SnRh in P63/mmc, no. 194 by r2SCAN → density of states at the Fermi level 0.332 states/eV per atom, mean Fermi velocity 8.594 10⁵ m/s